First-principles data

| Compound | Space group | System | Functional | Remark | Result |
|---|---|---|---|---|---|
| HfO2 | Pca2_1 | Si dopant on a Hf site adjacent to H at an interstitial site, charge -1, C1 symmetry, local vibrational mode: the 4th highest of 6, a bend or wag of H across its bond to Si | DFT (r2SCAN) | - | kinetic energy distribution (KED) fraction for the H atom in the defect 0.40; fractional contribution to the kinetic energy of the mode from one oxygen atom located 1.64 Å from the defect silicon 0.30; kinetic energy distribution (KED) fraction for the Si atom in the defect 0.17 |
| hexagonal GaN | - | F at an interstitial site, charge +1, C1 symmetry, local vibrational mode: the highest of 2, mainly a stretch of N-F | DFT (r2SCAN) | may lie within the host's longitudinal optical band | kinetic energy distribution (KED) fraction for the F atom in the defect 0.47; fractional contribution to the kinetic energy of the mode from one nitrogen atom located 1.52 Å from the defect fluorine 0.32; mode KE fraction on one nearby N 0.09; polar angle θ of the displacement relative to c (defect F) 10 degrees |
| 4H-SiC | P6_3mc | C interstitial adjacent to H at an interstitial site, 4H polytype, charge 0, Cs symmetry, local vibrational mode: the 5th highest of 7, mostly of atoms other than the defect's H and C | DFT (r2SCAN) | - | E_kin(atom)/E_kin(mode) for one C at 1.40 Å from the defect C 0.69; fraction of the mode's kinetic energy on a nearby Si atom (larger contribution of 2 such atoms) 0.09; fractional contribution of a nearby silicon atom to the kinetic energy of the mode (lesser of 2 such contributions) 0.08; kinetic energy distribution (KED) fraction for the H atom in the defect 0.06; kinetic energy distribution (KED) fraction for the C atom in the defect 0.04 |
| alpha-quartz SiO2 | - | B dopant on a Si site adjacent to a S dopant on an O site, charge -1, C1 symmetry, local vibrational mode: the highest of 2, in a phonon gap | DFT (r2SCAN) | - | kinetic energy distribution (KED) fraction for the B atom in the defect 0.48; largest single-atom fractional contribution to the kinetic energy of the mode among 3 nearby silicon atoms 0.19; fraction of the mode's kinetic energy on an O atom 1.44 Å from the defect's B (larger fraction of 2 such atoms) 0.11; mode kinetic energy fraction on the 2nd-largest contributor of 3 nearby Si atoms 0.05; fraction of the mode's kinetic energy on a nearby Si atom (3rd largest contribution among 3 such atoms) 0.03; kinetic energy distribution (KED) fraction for the more weakly contributing of 2 O atoms located 1.44 Å from the defect B 0.02 |
| MgO | Fm-3m | H at an interstitial site, charge +1, C3v symmetry, local vibrational mode: the 2nd highest of 2, a bend or wag of H across its bond to O, 2-fold degenerate | DFT (r2SCAN) | - | kinetic energy distribution (KED) fraction for the H atom in the defect 0.92; maximum kinetic energy distribution (KED) fraction among the 3 magnesium atoms 1.93 Å from the defect's hydrogen 0.02; kinetic energy fraction of the mode localized on the 2nd largest contributor of the 3 Mg neighbors at 1.93 Å from the defect H 0.02; 3rd largest fractional contribution to the mode kinetic energy among the 3 Mg neighbors 1.93 Å away from the H of the defect 0.02 |
| Si-I | - | N at an interstitial site, charge +1, C2v symmetry, local vibrational mode: the highest of 2, mainly a stretch of Si-N | DFT (r2SCAN) | - | kinetic energy distribution (KED) fraction for the N atom in the defect 0.70; fraction of the mode's kinetic energy on a Si atom 1.70 Å from the defect's N atom 0.30; angular deviation from ⟨100⟩ of the motion of the nitrogen atom in the defect 1 degrees |
| HfZrO4 | Pc | Si dopant on a Hf site, polar orthorhombic phase, Hf and Zr in alternate (001) planes, charge 0, C1 symmetry, local vibrational mode: the 2nd highest of 3 | DFT (r2SCAN) | the structure may be metastable in r2SCAN | fractional contribution to the kinetic energy of the mode from one oxygen atom located 1.63 Å from the defect silicon 0.45; kinetic energy distribution (KED) fraction for the Si atom in the defect 0.37; fractional contribution to the kinetic energy of the mode from one oxygen atom located 1.64 Å from the defect silicon 0.12 |
| InGaZnO4 | P2/m | O monovacancy adjacent to H at an interstitial site, Ga and Zn ordered in rows, charge +1, Cs symmetry, local vibrational mode: the highest of 3, mainly a stretch of Ga-H | DFT (r2SCAN) | - | kinetic energy distribution (KED) fraction for the H atom in the defect 0.97 |
| beta-Si3N4 | - | H at an interstitial site adjacent to O at an interstitial site, charge +1, C1 symmetry, local vibrational mode: the 2nd highest of 2, a bend or wag of H across its bond to O | DFT (r2SCAN) | - | kinetic energy distribution (KED) fraction for the H atom in the defect 0.86; kinetic energy distribution (KED) fraction for the O atom in the defect 0.07; fractional contribution to the kinetic energy of the mode from one nitrogen atom located 1.49 Å from the defect oxygen 0.05; polar angle θ of the displacement relative to c (defect H) 76 degrees |
| baddeleyite (ZrO2) | - | Sc dopant on a Zr site adjacent to H at an interstitial site, charge 0, C1 symmetry, local vibrational mode: the 3rd highest of 3, a bend or wag of H across its bond to O | DFT (r2SCAN) | may lie within the host's longitudinal optical band | kinetic energy distribution (KED) fraction for the H atom in the defect 0.81; fractional contribution to the kinetic energy of the mode from one oxygen atom located 0.98 Å from the defect hydrogen 0.05 |
| cubic InP | F-43m | N dopant on a P site adjacent to an O dopant on a P site, charge 0, Cs symmetry, local vibrational mode: the highest of 6 | DFT (r2SCAN) | - | kinetic energy distribution (KED) fraction for the N atom in the defect 0.94; angular deviation from ⟨111⟩ of the motion of the nitrogen atom in the defect 24 degrees |
| α-Al2O3 | R-3c | N on O's site, charge -1, C2 symmetry, local vibrational mode: the only one | DFT (r2SCAN) | - | kinetic energy distribution (KED) fraction for the N atom in the defect 0.75; fraction of the mode's kinetic energy on an Al atom 1.82 Å from the defect's N (larger fraction of 2 such atoms) 0.05; kinetic energy distribution (KED) fraction for the more weakly contributing of 2 Al atoms located 1.82 Å from the defect N 0.05; polar angle θ of the displacement relative to c (defect N) 47 degrees |
| tetragonal GeO2 | - | H at an interstitial site, charge +1, Cs symmetry, local vibrational mode: the 4th highest of 4, mostly of atoms other than the defect's H, in a phonon gap | DFT (r2SCAN) | may lie within the host's longitudinal optical band | fractional contribution to the kinetic energy of the mode from one oxygen atom located 0.99 Å from the defect hydrogen 0.39; fraction of the mode's kinetic energy on a nearby O atom (larger contribution of 2 such atoms) 0.09; fractional contribution of a nearby oxygen atom to the kinetic energy of the mode (lesser of 2 such contributions) 0.07 |
| h-BN | P6_3/mmc | N monovacancy adjacent to H at an interstitial site, at the measured lattice, charge -1, C1 but nearly Cs symmetry, local vibrational mode: the only one, mainly a stretch of B-H | DFT (r2SCAN) | - | kinetic energy distribution (KED) fraction for the H atom in the defect 0.92; fraction of the mode's kinetic energy on a B atom 1.17 Å from the defect's H atom 0.08; polar angle θ of the displacement relative to c (defect H) 41 degrees |
| zinc blende SiGe | - | H at an interstitial site, an ordered alloy, charge -1, C3v symmetry, local vibrational mode: the 2nd highest of 3, a bend or wag of H across its bond to Si, 2-fold degenerate | DFT (r2SCAN) | - | kinetic energy distribution (KED) fraction for the H atom in the defect 0.98 |